Calculated properties

Q: What does HSE06 give for AgF6Rb2Tl (space group C2/m, #12) (-2% uniaxial strain parallel to [100])?
A: The calculated band gap is 2.67 eV.

Q: What does GW (G₀W₀@HSE06) give for BaCaAsH (space group P63mc)?
A: The calculated band gap is 2.90 eV.